Computed values

Na₂Li₂PbSb₂, (101̄1) surface slab, thickness t ≈ 8 Å (ordered-cell indices), Ag substitution at the outermost Li sites / r2SCAN meta-GGA / ionization energy 4.02 eV
tetragonal WRu₂Ni (P4/mmm), Au-for-Ni substitution (Au_Ni), substituted fraction x = 1/8 / GGA-PBEsol / density of states within about 0.4 eV of the Fermi level 0.728 states/eV per atom
orthorhombic GaAlNAs (Pmn2₁), (1 0 0) surface plane, 3.5 Å thick / HSE06 hybrid DFT / electron affinity 3.23 eV
YFe2GeP (I4mm), (100) surface, 7.7 Å film / HSE06 hybrid DFT / net moment 1.00 μB/atom
In2PbF4 (I4/mmm), sheet, 1 layer / HISS+SOC / calculated band gap 3.44 eV
monoclinic Ca₂Pd₂Zn (C2/m) / r2SCAN meta-GGA / density of states within about 0.4 eV of the Fermi level 0.387 states/eV per atom
monoclinic Mn₂Fe₃Ni₂ (C2/m), (1 0 0) surface plane, 14.8 Å thick / HSE06 hybrid DFT (remark: not the ground state) / calculated band gap 0.00 eV
hexagonal GeSb4Te7 (P-3m1), Pt substituting for Ge, 1 in 4 / vdW-DF3-opt1 / calculated gap between filled and empty levels 0.000 eV